{"formula": "binding of F⁻ to [ZrF4(H2O)4] in water to give [ZrF5(H2O)]⁻ and 3 H2O", "xc": "DLPNO-CCSD(T)/CBS//B3LYP-D4 plus ωB97M-V/SMD solvation with no outer waters", "remark": "the same calculation in ωB97M-V/SMD missed its lab check; the method's mean absolute error on like measurements is 9.5 log units", "decadic logarithm of the complexation constant at 25 °C": 25.1}
{"formula": "amorphous In-Ga-Zn oxide (In:Ga:Zn = 1:3:2)", "case": "Ga atom (bonded to 5 O at 1.83 to 2.18 Å), defect-free, quenched sample 3", "xc": "LAK on r2SCAN geometries", "remark": "such values missed their lab check; a learned potential made the glass", "⁷¹Ga quadrupolar coupling constant C_Q [MHz]": 24.6}
{"formula": "C", "sg": "Fd-3m", "case": "In on C's site, charge -1, no free-carrier scattering, 1e20 defects/cm³", "xc": "r2SCAN + T-matrix and Boltzmann transport", "remark": "this method missed its lab check on dopants that give free carriers", "relative reduction in κ_ph (300 K) [%]": 80, "thermal resistivity increment ΔW (300 K) [m K/kW]": 1.7}
{"formula": "vacuum-separated Hf0.5Zr0.5O2 (110) slab containing 2 cation planes and constructed from the tetragonal structure (space group P42/nmc)", "case": "Miller indices referred to a 3.6 × 3.6 × 5.2 Å cell, alternating Hf and Zr planes, 2 O each replaced by 2 F per surface per 26 Å² cell", "xc": "HSE06 on r2SCAN+rVV10 geometries", "remark": "not checked against measurements; the film left that phase as it relaxed, and what it became depends on the search; the bare film was held to its symmetry", "oxygen-to-fluorine substitution energy of the bare film per O replaced by 2 F (reactant HF, byproduct H2O, negative if favorable) [eV]": -3.635}
{"formula": "SiO2(101) (α-cristobalite, single SiOH: 4.9 nm⁻²)", "case": "C atom (in C2H6InO3; bonded to 3 H and In) of the adsorbed product of the step O-InMe2* + O3 → O-InMe(OOOMe)* (earlier: InMe3 binds at O-H and loses Me as CH4), coverage 0.61 × 10¹⁴ cm⁻²", "xc": "PBEsol ΔSCF on r2SCAN+rVV10 geometries", "remark": "its lab check passed, but had no case like this; the product may have lower forms", "C 1s binding energy (referenced to the vacuum level of the adsorbate-free surface, calibrated to one measured line) [eV]": 289.99}
{"formula": "the gas-phase ion-pair formation e⁻ + InCl2(OH2) → InCl2⁻ + H2O⁺ + e⁻", "xc": "r2SCAN-D4//ωB97X-D3(BJ)", "remark": "not checked against measurements", "minimum energy thermochemically required for the reaction at 0 K [eV]": 9.82}
{"formula": "clean (100) facet of the cubic polymorph of TaN (distorted structure)", "case": "surface Ta atom (bonded to 5 N, and to Si of the adsorbate; 0.6 Å below the adsorbate-free surface's top heavy atom) beside reacted SiH2I2 (split into H2ISi (on Ta) and I (on Ta)), coverage 0.65 × 10¹⁴ cm⁻²", "xc": "PBEsol ΔSCF on r2SCAN+rVV10 geometries", "remark": "its lab check passed, but had no case like this; the thin slab distorts; the surface is metastable, as it has a lower form; the slab is probably too thin, so it may be 0.4 eV off; other products may be lower", "XPS chemical shift of Ta 4f7/2 from the substrate component [eV]": -0.33}
{"formula": "nickel disilicide", "case": "close-packed ledge of type A, with a fourfold microfacet, on (111)-oriented surfaces, C1 (fluorite), unreconstructed, vicinal plane: (223), terrace: 15.4 Å wide with a complete Si-Ni-Si top layer, step: one layer high and stoichiometric, edge: most stable in PBEsol at the centre of the chemical potential window, lowest coordination number: 5 (Si), site: Si with coordination number 8 within 2.80 Å", "xc": "DFT-PBEsol", "displacement u_⊥ from the bulk lattice site (normal to the vicinal plane, positive outwards) [Å]": 0.20, "mean bond strain with respect to the bulk crystal [%]": 1.6}
{"formula": "hydrogenated a-SiCN containing 39 atom % H (Si36N22C28H54 supercell)", "case": "reaction Si-H + H2O → Si-OH + H2 of one molecule with one Si-H bond, cleavage of one 1.5 Å bond chosen for a low-lying transition state, between an attacked Si bonded to 1 H, 1 N and 2 C and a leaving H bonded to 1 Si", "xc": "r2SCAN+rVV10", "remark": "the glass is a bond-switching model", "change in zero-point energy on forming the prereaction complex from the gas-phase molecule and the empty glass [eV]": 0.05, "zero-point vibrational energy (ZPVE) correction to the saddle-point energy relative to the free molecule and the gas-free glass [eV]": -0.05, "change in zero-point energy on reaction, from the free gas and the empty glass to the reacted glass and the free by-product [eV]": -0.16}
{"formula": "body-centered cubic molybdenum", "xc": "PBEsol + Boltzmann transport with electron-phonon scattering", "remark": "the same calculation in r2SCAN missed its lab check on Hall coefficients for a constant mean free path", "ordinary Hall effect (OHE) coefficient at 295 K (weak field, negative for electrons) [×10⁻¹⁰ m³/C]": 1.68, "phonon-limited μ_H(295 K) [cm²/(V s)]": 32}
{"formula": "clean RuAl(110) surface", "case": "Si atom (in C4H11NSi; bonded to H and N, and to 2 Ru and Al of the surface) of reacted SiH3(NEt2) (split into C4H11NSi (on Al and Ru) and 2 × H (on Ru)), coverage 1.00 × 10¹⁴ cm⁻²", "xc": "r2SCAN ΔSCF on r2SCAN+rVV10 geometries", "remark": "its lab check passed, but had no case like this; other products may be lower", "silicon 2p3/2 electron binding energy below the Fermi level after calibration against a single experimental peak [eV]": 99.27}
{"formula": "clean W(110) surface", "case": "reaction Hf(NMe2)4 → Hf(NMe2)3* + NMe2* (Hf(NMe2)4 = tetrakis(dimethylamido)hafnium) at a full inhibitor layer of butylamine (bound by BuNH2 → C4H10N* + ½ H2; 6.1 per nm²), surface cell area 1.48 nm²", "xc": "optB88-vdW//r2SCAN+rVV10", "remark": "not checked against measurements; a surface atom is drawn up, over an unknown barrier; from a constrained structure, not a true saddle", "TS energy relative to separated reactants [eV]": 8.78, "barrier height measured from the adsorbed state [eV]": 9.56, "ΔE_TS = E_TS(with inhibitor) − E_TS(without inhibitor), best site on each surface [eV]": 11.74}
{"formula": "an isolated pair of neutral P and Ga atoms", "case": "lowest electronic state found, spin-unrestricted", "xc": "scalar-relativistic r2SCAN", "mean-square total spin ⟨S²⟩ at a distance of 1.8 Å": 2.01, "mean-square total spin ⟨S²⟩ at a distance of 2 Å": 2.01}
{"formula": "In-Ga-Zn oxide (amorphous, 2:1:3 metal atomic ratio)", "case": "O atom (bonded to 1 Ga and 2 Zn; 2.95 Å from the defect) at an O vacancy holding two H (charge 0; as two H on metals; the missing O was bonded to 1 In, 1 Ga and 2 Zn; nearest metals Ga at 1.9 Å, Zn at 2.1 Å, Zn at 2.1 Å, In at 2.4 Å and Zn at 3.3 Å)", "xc": "LAK on r2SCAN geometries", "remark": "such values missed their lab check; a learned potential made the glass", "¹⁷O C_Q [MHz]": -3.42}
{"formula": "wurtzite AlN with B on 16.7% of the cation sites and Gd on 16.7% of the cation sites", "case": "stress-free, one quasi-random Al32B8Gd8N48 cell", "xc": "r2SCAN+rVV10", "remark": "this method missed its lab check", "in-plane optical dielectric constant (perpendicular to c)": 5.08, "electronic contribution-only relative permittivity ε_∞,33, 3 ∥ c": 5.13}
{"formula": "clean Ru(0001) surface", "case": "N atom (bonded to 3 C, and to Ru of the surface) of intact adsorbed NMe3, coverage 0.99 × 10¹⁴ cm⁻²", "xc": "r2SCAN ΔSCF on r2SCAN+rVV10 geometries", "remark": "its lab check passed, but had no case like this", "nitrogen 1s electron binding energy below the Fermi level after calibration against a single experimental peak [eV]": 400.14}
{"formula": "iridium monosilicide", "sg": "Pnma, No. 62", "case": "Si–vacancy pair on the Ir sublattice", "xc": "RPBE", "remark": "the same calculation in r2SCAN missed its lab check on diffusion in compounds; the perfect crystal would probably distort at 0 K; the crystal distorts easily, so it may depend on the cell; may not be converged with the cell's size", "defect formation energy (effective), E_f^eff, for the on-stoichiometry crystal at 300 °C [eV]": 4.74}
{"formula": "the aqueous cleavage of the Si-O bond of SiF3-OSi(OH)3 (a cluster model of SiO2) by NH2O⁻", "case": "3 further explicit waters, etchant at 1 mol/L, associative path", "xc": "PBE0-D3(BJ)/SMD//B3LYP-D4", "remark": "this method missed its lab check; the change with temperature is unreliable", "log₁₀(k_TST/s⁻¹) per bond (80 °C, [etchant] = 1 M)": 3.9}
{"formula": "columbium", "sg": "Im-3m, No. 229", "case": "point defect W_Nb", "xc": "PBEsol + defect scattering theory", "residual resistivity per atomic percent in the dilute limit [μΩ cm per at.%]": 0.390}
{"formula": "amorphous In-Ga-Zn oxide (In:Ga:Zn = 1:1:4)", "case": "O atom (neighbours Zn at 1.93 Å (which has 4 O), Zn at 1.95 Å (4 O), Zn at 2.02 Å (4 O), Zn at 2.07 Å (4 O)), defect-free, quenched sample 2, rearranged to a lower form, 1 eV broadening, energy scale calibrated to ZnO's measured peak", "xc": "r2SCAN with half a core hole", "remark": "not checked against measurements; a learned potential made the glass", "maximum cross-section σ_max of the 1st of 3 O K-edge absorption peaks [Mb]": 1.05, "absolute height of the 2nd of 3 peaks in the oxygen K-edge absorption spectrum [Mb]": 1.20, "O K-edge XANES peak cross-section (peak 3 of 3) [Mb]": 0.63}
{"formula": "low-density amorphous structure of InGaZnO4 at 5.24 grams per cubic centimetre", "case": "In atom (bonded to 5 O and 1 H; to 6 O without the defect; 2.19 Å from the defect) at an O vacancy holding two H (charge +2; as one H on metal and a hydroxyl; the missing O was bonded to 2 In and 2 Zn; nearest metals In at 2.0 Å, In at 2.2 Å, Zn at 2.2 Å, Zn at 2.3 Å and Ga at 3.4 Å)", "xc": "HSE06 on r2SCAN geometries", "remark": "such values missed their lab check, which had only other elements; a learned potential made the glass; the sign means little, as η is near 1", "¹¹⁵In quadrupolar coupling constant C_Q [MHz]": 272}
{"formula": "GaN", "sg": "P63mc", "case": "Zr on Ga's site at the extrinsic stacking fault on (0001), charge +1", "xc": "DFT (r2SCAN)", "remark": "not checked against measurements", "dopant segregation energy at the site closest to the fault plane, taken from the side of the polar fault with the lower dopant energy, negative values meaning segregation is favored [eV]": 0.243, "minimum segregation energy over sites near the planar fault, for the side of the polar fault on which the defect has the lower energy, negative if bound to the fault [eV]": 0.046}
{"formula": "non-crystalline Ga-Zn oxide of metal composition Ga:Zn = 1:5", "case": "O atom (neighbours Ga at 1.84 Å (which has 4 O), Zn at 1.87 Å (3 O), Zn at 1.94 Å (4 O); 2.41 Å from the defect) at an O vacancy (charge +2; the missing O was bonded to 1 Ga and 3 Zn; nearest metals Zn at 2.1 Å, Zn at 2.2 Å, Zn at 2.3 Å, Ga at 2.4 Å and Zn at 3.5 Å)", "xc": "LAK ΔSCF on r2SCAN geometries", "remark": "not checked against measurements; a learned potential made the glass; includes a lasting rearrangement of the glass; without the cell's charged background, about 0.2 eV higher per unit of positive charge", "O 1s XPS binding energy shift vs. the mean over O atoms in the defect-free film [eV]": 0.44}
{"formula": "beta-trisilicon tetranitride", "case": "point defect Cd_Si, spin state with total moment 2 μB for defect charge 0 and 1 μB for defect charge -1", "xc": "DFT (r2SCAN)", "remark": "the spin is unsure; such values missed their lab check", "effective vibrational energy ħΩ of the charge 0 state along the 0/-1 configuration coordinate [meV]": 44, "lattice relaxation energy in charge state -1, starting from the relaxed structure of charge state 0 [eV]": 0.37, "mean number of phonons emitted (Huang–Rhys factor) on relaxing in charge state -1 from the charge 0 geometry": 4.4, "effective vibrational energy ħΩ of the charge -1 state along the 0/-1 configuration coordinate [meV]": 59, "0 K emission peak width (FWHM) for capture of a CBM electron by the 0 charge state [eV]": 0.47}
{"formula": "the aqueous cleavage of the Si-C bond of SiF-CH2 at a corner of the cage Si4(CH2)6, whose other corners bear H (a cluster model of SiC) by HF", "case": "3 further explicit waters, etchant at 1 mol/L, associative path", "xc": "PBE0-D3(BJ)/SMD//B3LYP-D4", "remark": "this method missed its lab check; in ωB97M-V/SMD it lies below a neighboring minimum, so is no barrier from that side; a structure keeps a stray imaginary mode", "Gibbs activation energy ΔG‡ of TS1 measured from the separate reactants (2 H transfers with formation of the Si-F bond, 25 °C) [kJ mol⁻¹]": 133.7}
{"formula": "loss of one Cl atom from adsorbed SiCl3F to the surface, forming SiCl2F* and Cl*, on Si-terminated TiSi2 (C54) (111)", "xc": "RPBE//rev-vdW-DF2", "remark": "not checked against measurements", "reaction energy relative to isolated adsorbed species, without coadsorbate interactions [eV]": -0.20}
{"formula": "stack of MoS2, MoS2 and WS2 (bottom to top) in AbA BcB CaC stacking", "case": "sites labeled bottom to top, uppercase for anions and lowercase for cations, strained to the same lattice parameter", "xc": "optB86b-vdW", "remark": "not checked against measurements", "VB edge position relative to E_vac on the upper side [eV]": -5.543, "CBM vs. vacuum (top surface) [eV]": -4.459}
{"formula": "Ca atom inserted into amorphous AlN", "case": "q = 0, ensemble mean over amorphous models, lowest-energy site in each", "xc": "DFT (r2SCAN)", "remark": "not checked against measurements; a learned potential made the glass", "heat of solution relative to bulk Ca [eV]": 0.33, "E_sol (ref. free Ca atom) [eV]": -1.78}
{"formula": "clean TiN(100) surface", "case": "Si atom (bonded to O and 3 C) of intact adsorbed SiMe3(OEt), coverage 0.86 × 10¹⁴ cm⁻²", "xc": "r2SCAN+rVV10", "Si–O bond length [Å]": 1.69, "smallest bonded Si–C distance [Å]": 1.86, "longest Si–C bond [Å]": 1.87, "vertical offset Δz from the highest non-H atom of the pre-adsorption surface [Å]": 3.3}
{"formula": "a-Al2O3 (7.2 OH/nm²)", "case": "reaction [C4H12NSi]* + Mo(C6H6)2 → [C4H12NSi]Mo(C6H6)* + C6H6 at a full inhibitor layer of bis(dimethylamino)dimethylsilane (bound by SiMe2(NMe2)2 + H* → SiC4H12N* + C2H7N; 1.8 per nm²), less one molecule per cell,, surface cell area 1.11 nm², p = 10 Pa", "xc": "transition-state theory on optB88-vdW//r2SCAN+rVV10", "remark": "not checked against measurements; a structure isn't fully relaxed; an unconfirmed saddle; one patch of a glass that a learned potential made; the slab has a lower form; with estimated vibrations", "log10(r_net / s⁻¹) per site at 150 °C, competing reactions neglected": -20.9, "log10(r_net / s⁻¹) per site at 250 °C, competing reactions neglected": -15.8, "log10(r_net / s⁻¹) per site at 350 °C, competing reactions neglected": -13.1}
{"formula": "bulk MgO", "sg": "Fm-3m", "case": "etch reaction MgO(s) + 2 CH3OH(g) → Mg(OCH3)2(g) + H2O(g)", "xc": "ωB97M-V//r2SCAN+rVV10", "remark": "only r2SCAN+rVV10 has a lab check's verdict", "ΔE_rxn per atom removed (overall reaction) [eV]": 3.22}
{"formula": "bare NiAl(110)", "case": "O atom (in C3NiO3; bonded to C; O-C 1.17 Å; one of 2 alike) of reacted Ni(CO)4 (split into C3NiO3 (on Al and Ni) and CO (on Ni)), coverage 1.08 per nm²", "xc": "r2SCAN ΔSCF on r2SCAN+rVV10 geometries", "remark": "not checked against measurements; other products may be lower", "O 1s binding energy plus the adsorbate-free surface's work function minus the 1s binding energy of O bonded to C in gaseous Ni(CO)4 [eV]": -4.10, "O 1s XPS shift due to initial-state effects, relative to C-bound O in Ni(CO)4 vapor, after adding the work function of the surface without adsorbate [eV]": -0.90, "final-state contribution to the O 1s core-level shift relative to O bonded to C in gas-phase Ni(CO)4, with the work function of the adsorbate-free surface added [eV]": -3.20}